Calculated properties

| formula | space group | system | method | remark | result | expt. |
|---|---|---|---|---|---|---|
| alpha-arsenic triselenide | - | Cd incorporated on the As sublattice, 4e Wyckoff site, 3 Se neighbours, mean distance 2.42 Å | DD-RSH-CAM | this method missed its lab check | ε(+/-) − Ev 0.76 eV; Ec − ε(+/-) 1.39 eV | - |
| amorphous gallium-zinc oxide (1:2 Ga:Zn) | - | Ga atom (bonded to 4 O at 1.82 to 1.88 Å), defect-free quenched configuration #3 | r2SCAN with semicore states | such values missed their lab check; a learned potential made the glass; the sign means little, as η is near 1 | gallium-71 quadrupolar coupling C_Q -17.5 MHz | - |
| the aqueous cleavage of the Si-O bond of SiF3-OSi(OH)3 (a cluster model of SiO2) by HF2⁻ | - | 6 further explicit waters, etchant at 1 mol/L, an alternative to the lowest path found, associative path | LC-ωPBE-D3(BJ)/SMD//B3LYP-D4 | this method missed its lab check; rough, as a constrained structure stands in for a saddle | Gibbs free energy of activation ΔG‡ at 25 °C for the greatest climb from the reactants or any previously reached minimum 39.0 kJ/mol | - |
| amorphous GeSe2 | - | reaction Se-Se + H2S → Se-SH + H-Se of one molecule with one Se-Se bond, at one 2.36 Å bond picked as typical, with the attacked Se bonded to 1 Ge and 1 Se, and the leaving Se to 1 Se and 1 Ge at an angle of 101° to the bond, at the transition state | r2SCAN+rVV10 | a learned potential made the glass; other bonds change too; the highest of 2 saddles; a higher saddle may lie on the way | imaginary wavenumber ν̃‡ with the spectator glass atoms fixed 59 1/cm; distance between the attacked and leaving Se atoms 2.42 angstrom; d(Se–S) between the attacked atom and the S from the molecule 3.39 angstrom; separation between the incoming molecule's S and the transferred H 5.48 angstrom; distance of the transferred hydrogen atom from the leaving selenium atom 1.48 angstrom | - |
| nickel monoaluminide (NiAl) | Pm-3m, #221 | vacancy-assisted In migration, starting from In_Ni + V_Ni, lowest-energy pair with In moved to the Al site | PBEsol on r2SCAN geometries | the same calculation in r2SCAN missed its lab check; an upper bound | extrinsic diffusion activation energy (fixed vacancy concentration) 2.27 eV | - |
| β-Si3N4(0001) with 6.0 NH2 and 6.0 NH per nm² | - | reaction N-SiBr3* + NH3 → N-SiBr2(NH2)* + HBr (co-reactant's ligand exchange; following N-H* + SiBr4 → N-SiBr3* + HBr; the grafted Si is bonded to one NH of the surface), 1.50 nm² cell | r2SCAN+rVV10 | not checked against measurements | E_ads before reaction (negative = bound) -0.45 eV; net energy change from isolated reactants to isolated products 0.26 eV; reaction energy ΔE at the best site sampled, with reactants and products at infinite separation 0.20 eV; reaction energy ΔE from non-interacting reactants to adsorbed products, desorption not included -0.09 eV; energy change on desorption of the product molecule (adsorbed → gas) 0.36 eV | - |
| amorphous phase of In-Ga-Zn-O with 1:4:1 cation stoichiometry | - | Ga atom (bonded to 5 O; 3.64 Å from the defect) (the lower in coupling of 2 such) at interstitial H (charge +1; as a hydroxyl; nearest metals Ga at 2.4 Å, Ga at 2.4 Å, Ga at 2.8 Å, Zn at 2.9 Å and Ga at 3.0 Å) | r²SCAN | such values missed their lab check; a learned potential made the glass | gallium-71 quadrupolar coupling C_Q -18.2 MHz; electric field gradient asymmetry parameter 0.78 | - |
| tungsten (W) | Pm-3n, #223 | A15 type | RPBE | - | unit-cell edge length a 5.098 angstrom | a = 5.046 Å (β-W, 298 K) |
| silicon (Si) | - | interstitial Cl atom, charge 0, spin 1/2, about C2 symmetry, nucleus: Si with 4 Si at 2.30 to 2.38 Å, 2.37 Å from the atom with the most spin, mean of 2 alike | HSE06 | the cell is far too small for this state; sensitive to the k-mesh; the isotropic part lacks core polarization | eigenvalue of A(²⁹Si) closest to zero -18.1 MHz; median-magnitude eigenvalue of A(²⁹Si) -18.3 MHz; ²⁹Si principal hyperfine coupling constant of largest magnitude -21.2 MHz | - |
| surface reaction HfF2(ads) + H(ads) → HfF(ads) + HF(ads) on Hf/N-terminated HfN(100) | - | - | r2SCAN+rVV10//rev-vdW-DF2 | the same calculation in rev-vdW-DF2 missed its lab check; freeing the products takes more than this barrier; the path's real top is probably higher; only an estimate, as no saddle converged; a reactant or product has no intact minimum | activation energy Ea (reference: reactants adsorbed separately) 3.37 eV | - |
| TiSi2 | Cmcm | Mg on Si's site, the lowest of the inequivalent sites, rich limits set by the pure elements or spontaneous vacancies, ignoring other compounds | RPBE on r2SCAN geometries | not checked against measurements | Mg impurity formation energy in the Ti-rich limit, referenced to bulk Mg 0.04 eV; Mg impurity formation energy in the Si-rich limit, referenced to bulk Mg 0.73 eV | - |
| cassiterite (tin dioxide) | - | complex formed by F incorporated on the O sublattice and In incorporated on the Sn sublattice, charge-state-specific ground-state geometry | DD-r2SCAN | the supercell may bias an open shell's anisotropy; not checked against measurements | dΔE_f/dε for (001) in-plane biaxial strain (positive in tension), q = +1, εF = 0 at the VBM -78 meV/%; dE^f/dε under [100] uniaxial tension, charge state +1, EF = EV -15 meV/% | - |
| H-decorated Σ9 (114)[1-10] symmetric tilt grain boundary in fcc Cu | - | interstitial solute, N/A = 3.69 nm⁻² | LAK + Landauer transport | the same calculation in r2SCAN missed its lab check on pure metals' clean boundaries; a lower structure may exist; may not be converged | solute contribution to the specific grain boundary resistance 0.11 fΩ m²; resistance–area product (RA) 0.232 fΩ m²; ⟨R⟩, average electron reflection probability 20.8 %; Landauer conductance divided by cross-sectional area 0.8952 ×10¹⁵ S/m² | - |
| adsorbate-free Ti (0001) facet | - | surface Ti atom (bonded to H and 9 Ti, and to O of the adsorbate; 0.2 Å above the adsorbate-free surface's top heavy atom) beside reacted HCOOH (split into CHO2 (on Ti) and H (on Ti)), adsorption density 0.84 nm⁻² | PBEsol ΔSCF on r2SCAN+rVV10 geometries | its lab check passed, but had no case like this; other products may be lower | Ti 2p3/2 core-level binding energy relative to EF (calibrated against one experimental peak) 454.01 eV; Ti 2p3/2 chemical shift referenced to the substrate's own Ti 2p3/2 line 0.28 eV | - |
| H on 1L 1T-SnS2 (one adsorbed atom) | - | - | rev-vdW-DF2 | not checked against measurements | adsorption energy relative to the free atom (negative = bound) -1.780 eV | - |
| Zr | P63/mmc | Au on Zr's site | r²SCAN | not checked against measurements | heat of solution of Au from bulk gold -0.73 eV | - |
| a-SiO2 surface at a coverage of 4.1 F nm⁻² | - | etch step (*O)2SiF2 + H2O(g) → (*O)SiF2(OH) + *OH (H2O breaking the Si-O back bond; once the site has reacted with 1 HF), Si site with initial bond lengths Si-F 1.56, 1.57 Å and Si-O 1.60, 1.60 Å, breaking the 1.60 Å bond, 1.45 nm² cell | transition-state theory on HSE06-D3(BJ)//r2SCAN+rVV10 | r2SCAN+rVV10 missed its lab check on barriers; one patch of a glass that a learned potential made; one site of one small amorphous model; the surface is metastable, as it has a lower form | log10 of the reaction rate per free site in s⁻¹ from the gas phase at 1 Torr and 25 °C -10.5; log10 of the reaction rate per free site in s⁻¹ from the gas phase at 1 Torr and 250 °C -5.2; log10 of the reaction rate per free site in s⁻¹ from the gas phase at 1 Torr and 600 °C -2.2; base-10 logarithm of the first-order rate constant in s⁻¹ for reaction of the adsorbed reactant at 25 °C -5.8; base-10 logarithm of the first-order rate constant in s⁻¹ for reaction of the adsorbed reactant at 250 °C 1.9; base-10 logarithm of the first-order rate constant in s⁻¹ for reaction of the adsorbed reactant at 600 °C 5.9 | - |
| excess Ca atom in non-crystalline LaAlO3 | - | charge state +2, averaged over cells | r²SCAN | a learned potential made the glass | Bader charge of calcium (Ca) at the beginning of the diffusion hop 1.60 e; total magnetisation at the starting point of the migration path 0.0 μB; NN distance of Ca (initial state, IS, of the migration path) 2.26 angstrom; lattice strain energy of the amorphous network before the migration jump 3.29 eV | - |
| amorphous gallium-zinc oxide (1:1 Ga:Zn) | - | Zn atom (bonded to 4 O; 3.92 Å from the defect) at interstitial H (charge -1; as H on metal; nearest metals Zn at 1.6 Å, Zn at 1.8 Å, Ga at 2.9 Å, Zn at 3.2 Å and Zn at 3.3 Å) | HSE06 on r2SCAN geometries | such values missed their lab check; a learned potential made the glass; usually not the lowest form at this charge | C_Q(⁶⁷Zn) 16.5 MHz | - |
| clean (100) facet of TiC | - | ordered monolayer of the carboxylic acid C13H26O2 (R-COOH → RCOO* + ½ H2, R = dodecyl), surface density 5.36 molecules per nm², 1 in each cell | rev-vdW-DF2 | - | no. of gauche bonds in tails 0 per cell; average number of molecule–surface bonds 2 per molecule; mean molecule–substrate oxygen–titanium bond distance 2.06 angstrom | - |
| excess Rh atom in non-crystalline Ta2O5 | - | in the +1 charge state, mean over the most stable site of each cell | r²SCAN | this method missed its lab check; a learned potential made the glass | shortest interatomic distance from Rh 2.01 angstrom | - |
| hafnium silicate (HfSiO4) | I4_1/amd, #141 | migration of the Pd interstitial, path: the lowest for long-range travel along one line, charge 0 | HSE06 | not checked against measurements | lowest principal value of the migration dipole tensor, P_saddle − ⟨P_ground⟩ with the ground state averaged over its orientations (positive when it dilates the lattice) -3.2 eV; second-largest eigenvalue of the migration dipole tensor P_sad − ⟨Pgs⟩, ground state averaged over its orientations, positive sign for dilation -1.1 eV; largest principal value of the saddle-point elastic dipole tensor relative to the orientationally averaged ground-state dipole tensor (positive for lattice expansion) 2.2 eV | - |
| monoclinic hafnium oxide | - | complex formed by Ti incorporated on the Hf sublattice and Zr incorporated on the Hf sublattice, charge -1, spin 1/2, about C1 symmetry, nucleus: Zr with 7 O at 2.03 to 2.29 Å, part of the defect, 3.85 Å from the atom with the most spin | HSE06 | hardly checked against measurements for such a metal; the isotropic part is numerically unsure by about 3 MHz; the isotropic part lacks core polarization | ⁹¹Zr hyperfine interaction tensor eigenvalue closest to zero -0.05 MHz; intermediate-magnitude principal value of the ⁹¹Zr hyperfine tensor 0.22 MHz; A(⁹¹Zr) principal value (largest in magnitude) -0.64 MHz | - |
| monoclinic zirconia | - | complex formed by F incorporated on the O sublattice and Y incorporated on the Zr sublattice, charge -1, spin 1/2, on the O site with 3 Zr at a mean 2.09 Å, about C1 symmetry, nucleus: Zr with 7 O at 2.08 to 2.26 Å, 3.24 Å from the atom with the most spin | PBEsol on HSE06 geometries | - | integrated spin magnetization in the atom's Voronoi volume 0.144 electrons | - |
| transition state for the oxidative addition reaction PtCl2(CO)2 + HBr → PtHBrCl2(CO)2 in the gas phase | - | along the singlet reaction coordinate | ωB97X-D3(BJ) | - | magnitude of the imaginary wavenumber 650 1/cm; total Hirshfeld charge of the reactant 1 fragment 0.10 e | - |
| Si-O bond-breaking reaction of water with the borosilicate glass model Si(OH)3-OB(OH)2 in aqueous solution (aided by NH3) | - | 3 additional explicit H₂O, etchant at 1 mol L⁻¹, associative reaction path | ωB97M-V/SMD//B3LYP-D4 | this method missed its lab check | relative Gibbs energy of the pre-reactive complex (25 °C, separated reactants as zero) 11.5 kJ/mol; ΔG_TS1 referenced to the separate reactants (Si–O bond making and H transfer, T = 25 °C) 45.5 kJ/mol; G(adduct intermediate) − G(separated reactants) at 25 °C 30.1 kJ/mol; relative free energy of TS2 at 25 °C (Si-O cleavage, separated reactants taken as zero) 53.5 kJ/mol; Gibbs free energy change from the separated reactants to the product complex at 25 °C 14.5 kJ/mol | - |
| gallium phosphide (GaP) | - | interstitial Pd atom, in the lowest-lying minimum on its diffusion path | r²SCAN | not checked against measurements | defect relaxation volume for q = 0 10.0 Å^3 | - |
| HfOF2 in the amorphous phase | - | reaction Hf(acac)2* + F* + Hacac(g) → Hf(acac)3* + HF(g) at a top Hf atom (originally bonded to 6 F), simulation cell with a 1.39 nm² cross-section parallel to the surface | RPBE//r2SCAN+rVV10 | not checked against measurements; a state may be metastable; crowded by its periodic images; one site of one small amorphous model | energy change on ligand uptake 1.51 eV | - |
| HfAl3 | I4/mmm, #139 | complex formed by an interstitial O atom and a Hf monovacancy, D0_22 structure | RPBE | not checked against measurements | E_f − E_f,min for O sites, Al-rich limit bounded by zero native defect formation energy 0.00 eV; E_f − E_f,min for O sites, Hf-rich limit bounded by zero native defect formation energy 1.44 eV; ΔEf relative to the most stable O site (midpoint chemical potentials) 0.36 eV | - |
| rock-salt CaO supercell with 1 of its 16 Ca atoms replaced by Mg | - | no external stress | HSE06 on r2SCAN+rVV10 geometries | not checked against measurements | energy relative to 0.937 rock-salt CaO + 0.063 rock-salt MgO 49.2 meV per formula unit | - |
| bare Ru(0001) | - | band of the antisymmetric C-H stretch of CH3 bonded to N (2 modes per cell) at the reacting site after the step NMe2* → MeN=CH2* + H* (earlier: NMe2 is adsorbed alone), 1.0 nm² cell | PBEsol | such values missed their lab check in r2SCAN+rVV10; the product may have lower forms | harmonic freq. (intensity-weighted avg.) 2943 1/cm | - |
| iridium monosilicide (IrSi) | Pnma, #62 | Co incorporated on the Si sublattice, element-rich limits at μi = μi(pure element) or where a vacancy formation energy reaches zero, other compounds neglected | r²SCAN | not checked against measurements | Co impurity formation energy in the Ir-rich limit, referenced to bulk Co 1.31 eV; Co impurity formation energy in the Si-rich limit, referenced to bulk Co 2.77 eV | - |